We ran PBEsol on NaLiAs2Se4 (space group Cm) (uniaxially strained by -1% along [010]) (remark: doubtful) and found that its effective mass of electrons is 0.12 m_e.